1. wurtzite ZnO (space group P63mc), Cu on Zn's site next to interstitial H, net spin 1 μB at charge +1 and 0 μB at charge 0: r2SCAN + one-dimensional multiphonon theory with HSE06 coupling (remark: such values missed their lab check badly, and real capture can be far faster) direct NMP electron capture cross section, 300 K, charge state +1 8.6e-14 cm²
2. GaN, N–In complex (N_{i}–In_{Ga}), spin state with total moment 2 μB for defect charge +1 and 1 μB for defect charge 0, metastable form of the defect at charge 0: HSE06 + one-dimensional multiphonon theory (remark: the pair isn't bound at some charges; such values missed their lab check badly, and real capture can be far faster) hole capture cross-section σp at room temperature via direct multiphonon emission, defect charge q = 0 before capture 7.5e-20 cm², hole capture cross-section σp at 150 K via direct multiphonon emission, defect charge q = 0 before capture 3.3e-20 cm², hole capture cross-section σp at 450 K via direct multiphonon emission, defect charge q = 0 before capture 1.8e-19 cm², hole capture coefficient Cp at room temperature by direct multiphonon capture, initial charge state 0 7.5e-13 cm³/s, apparent activation energy Eσ for hole capture at charge 0, from the cross-section near 300 K 0.05 eV
3. zinc-blende AlAs (space group F-43m), Al on As's site, net spin 1 μB at charge -1 and 0 μB at charge -2: HSE06 + one-dimensional multiphonon theory (remark: the carrier changes its orbital on the way; other routes probably dominate; depends on where the coupling is taken; such values missed their lab check badly, and real capture can be far faster) direct NMP electron capture cross section, 300 K, charge state -1 7.7e-22 cm², direct NMP electron capture cross section, 150 K, charge state -1 1e-22 cm², direct NMP electron capture cross section, 450 K, charge state -1 1.7e-21 cm², nonradiative electron capture coefficient at room temperature, direct multiphonon emission, for a center initially in charge state -1 1.5e-14 cm³/s, thermal activation energy of σn near 300 K, electron capture at q = -1 0.06 eV
4. α-quartz SiO2 (space group P3_221, no. 154), B in an interstitial position, spin state with total moment 1 μB for defect charge 0 and 0 μB for defect charge -1, metastable form of the defect at charge -1: DD-r2SCAN + one-dimensional multiphonon theory with HSE06 coupling (remark: one charge is never the lowest (negative U); a lower electronic state was found; one vibration describes it poorly; such values missed their lab check badly, and real capture can be far faster) direct NMP electron capture cross section, 300 K, charge state 0 2e-16 cm²
5. Si, Cl–As complex (Cl_{i}–As_{Si}), spin state with total moment 1 μB for defect charge +1 and 0 μB for defect charge 0, metastable form of the defect at charge +1: HISS + one-dimensional multiphonon theory with HSE06 coupling (remark: it has rearranged away from the named sites; one charge is never the lowest (negative U); such values missed their lab check badly, and real capture can be far faster) hole capture cross-section σp at room temperature via direct multiphonon emission, defect charge q = 0 before capture 1.1e-14 cm²
6. beta-Si3N4, H–Mg complex (H_{i}–Mg_{Si}), spin state with total moment 1 μB for defect charge 0 and 0 μB for defect charge -1, metastable form of the defect at charge 0: HSE06 + one-dimensional multiphonon theory (remark: from an extrapolated curve; near or past the s-wave limit, so it only shows fast capture; such values missed their lab check badly, and real capture can be far faster) hole capture cross-section σp at room temperature via direct multiphonon emission, defect charge q = -1 before capture 3.2e-12 cm², hole capture cross-section σp at 150 K via direct multiphonon emission, defect charge q = -1 before capture 6.6e-12 cm², hole capture cross-section σp at 450 K via direct multiphonon emission, defect charge q = -1 before capture 2e-12 cm², hole capture coefficient Cp at room temperature by direct multiphonon capture, initial charge state -1 3.7e-05 cm³/s, apparent activation energy Eσ for hole capture at charge -1, from the cross-section near 300 K -0.03 eV
7. InGaZnO4 (space group P2/m, no. 10), H–N complex (H_{i}–N_{O}), ordered-cation cell, O site, neighbours 2 Ga + 2 Zn, d_avg = 2.03 Å, M = 1 μB (q = +3), M = 0 μB (q = +2), metastable at q = +2: HSE06 + one-dimensional multiphonon theory (remark: one charge is never the lowest (negative U); the pair isn't bound at some charges; other routes probably dominate; depends on where the coupling is taken; such values missed their lab check badly, and real capture can be far faster) direct NMP electron capture cross section, 300 K, charge state +3 1.3e-15 cm², direct NMP electron capture cross section, 150 K, charge state +3 1.5e-15 cm², direct NMP electron capture cross section, 450 K, charge state +3 1.2e-15 cm², nonradiative electron capture coefficient at room temperature, direct multiphonon emission, for a center initially in charge state +3 3.1e-08 cm³/s, thermal activation energy of σn near 300 K, electron capture at q = +3 0.00 eV
8. AlN, substitutional As on the N site, spin-polarized, total moment 2 μB at charge state +2 and 1 μB at charge state +1: DD-r2SCAN + one-dimensional multiphonon theory with HSE06 coupling (remark: the spin is unsure; from an extrapolated curve; other routes probably dominate; such values missed their lab check badly, and real capture can be far faster) hole capture cross-section σp at room temperature via direct multiphonon emission, defect charge q = +1 before capture 2.2e-21 cm²
9. monoclinic ZrO2 (space group P2_1/c, no. 14), substitutional Se on the O site, at the O site with 3 Zr neighbors (average distance 2.09 Å), spin moment 1 μB in the +1 charge state and 0 μB in the 0 charge state: HISS + one-dimensional multiphonon theory with HSE06 coupling (remark: it has rearranged away from the named sites; one charge is never the lowest (negative U); the host also self-traps holes; from an extrapolated curve; such values missed their lab check badly, and real capture can be far faster) hole capture cross-section σp at room temperature via direct multiphonon emission, defect charge q = 0 before capture 2.7e-22 cm²
10. alpha-Al2O3 (space group R-3c), Ga on Al's site next to interstitial H, net spin 1 μB at charge -2 and 0 μB at charge -3, in a metastable form at charge -2: HSE06 + one-dimensional multiphonon theory (remark: it has rearranged away from the named sites; the pair isn't bound at some charges; such values missed their lab check badly, and real capture can be far faster) direct NMP electron capture cross section, 300 K, charge state -2 5.7e-19 cm², direct NMP electron capture cross section, 150 K, charge state -2 2.5e-20 cm², direct NMP electron capture cross section, 450 K, charge state -2 3.1e-18 cm², nonradiative electron capture coefficient at room temperature, direct multiphonon emission, for a center initially in charge state -2 1.1e-11 cm³/s, thermal activation energy of σn near 300 K, electron capture at q = -2 0.11 eV
11. rutile TiO2 (space group P42/mnm), Zn on Ti's site, net spin 1 μB at charge -1 and 0 μB at charge -2: HSE06 + one-dimensional multiphonon theory (remark: one charge is never the lowest (negative U); depends on the cell's size; other routes probably dominate; such values missed their lab check badly, and real capture can be far faster) direct NMP electron capture cross section, 300 K, charge state -1 6e-24 cm², direct NMP electron capture cross section, 450 K, charge state -1 4.9e-23 cm², nonradiative electron capture coefficient at room temperature, direct multiphonon emission, for a center initially in charge state -1 7.4e-17 cm³/s, thermal activation energy of σn near 300 K, electron capture at q = -1 0.12 eV
12. monoclinic HfO2 (space group P21/c), S on O's site next to interstitial H, on the O site with 3 Hf neighbours at a mean 2.08 Å, net spin 1 μB at charge 0 and 0 μB at charge -1: DD-r2SCAN + one-dimensional multiphonon theory with HSE06 coupling (remark: one charge is never the lowest (negative U); the host also self-traps holes; from an extrapolated curve; other routes probably dominate; such values missed their lab check badly, and real capture can be far faster) hole capture cross-section σp at room temperature via direct multiphonon emission, defect charge q = -1 before capture 1.4e-22 cm²
13. 3C-SiC (space group F-43m), W on Si's site, net spin 0 μB at charge +2 and 1 μB at charge +1: HISS + one-dimensional multiphonon theory with HSE06 coupling (remark: other routes probably dominate; such values missed their lab check badly, and real capture can be far faster) hole capture cross-section σp at room temperature via direct multiphonon emission, defect charge q = +1 before capture 1.7e-24 cm²
14. MgO, substitutional Au on the Mg site, spin-polarized, total moment 1 μB at charge state +2 and 2 μB at charge state +1: DD-r2SCAN + one-dimensional multiphonon theory with HSE06 coupling (remark: the spin is unsure; a lower electronic state was found; from an extrapolated curve; other routes probably dominate; such values missed their lab check badly, and real capture can be far faster) hole capture cross-section σp at room temperature via direct multiphonon emission, defect charge q = +1 before capture 1.4e-22 cm²
15. tetragonal SrTiO3 (space group I4/mcm), Au on Ti's site, net spin 1 μB at charge -2 and 0 μB at charge -3: HSE06 + one-dimensional multiphonon theory (remark: one charge is never the lowest (negative U); one vibration describes it poorly; depends on the cell's size; may include a distortion of the host itself; such values missed their lab check badly, and real capture can be far faster) direct NMP electron capture cross section, 300 K, charge state -2 4.5e-19 cm², direct NMP electron capture cross section, 150 K, charge state -2 3.7e-23 cm², direct NMP electron capture cross section, 450 K, charge state -2 1.1e-17 cm², nonradiative electron capture coefficient at room temperature, direct multiphonon emission, for a center initially in charge state -2 5.2e-12 cm³/s, thermal activation energy of σn near 300 K, electron capture at q = -2 0.25 eV
16. HfZrO4 (space group Pc), Rh on Hf's site, net spin 0 μB at charge -3 and 1 μB at charge -4, in a metastable form at charge -3: r2SCAN + one-dimensional multiphonon theory with HSE06 coupling (remark: it has rearranged away from the named sites; one charge is never the lowest (negative U); the repulsion is overstated; such values missed their lab check badly, and real capture can be far faster) direct NMP electron capture cross section, 300 K, charge state -3 6.8e-22 cm²